First-principles data

- Ag$_2$Fe (Pnma, No. 62), at the lattice parameters of FePd$_2$: GGA-PBEsol net magnetic moment μ 0.87 μ_B/atom
- Ti$_4$O$_5$ (I4/m, No. 87), uniaxial [001] strain of +1%: HSE calculated bandgap 0.00 eV
- ZrNiLa$_2$O$_6$ (R$\bar{3}$, No. 148), at the lattice parameters of La$_2$NiTiO$_6$: HSEsol calculated bandgap 4.66 eV
- Zn$_3$AuSr$_4$ (Pmm2, No. 25), -3% biaxial strain parallel to (001), zero out-of-plane strain: vdW-DF-C09 (remark: doubtful) strain energy 15.49 meV per atom